Formula, Case, Theory, Remark, C_Q (e²qQ/h) of ¹¹⁵In [MHz], Asymmetry parameter of the nuclear quadrupole interaction
amorphous InGaZnO4, "In atom (bonded to 5 O; 3.60 Å from the defect) at an O vacancy holding two H (charge +2; as one H on metal and a hydroxyl; the missing O was bonded to 1 In and 2 Ga; nearest metals Ga at 1.9 Å, Ga at 2.1 Å, In at 2.3 Å, Zn at 2.9 Å and Zn at 3.1 Å)", r²SCAN, "such values missed their lab check, which had only other elements; a learned potential made the glass; includes a lasting rearrangement of the glass", -111, 0.80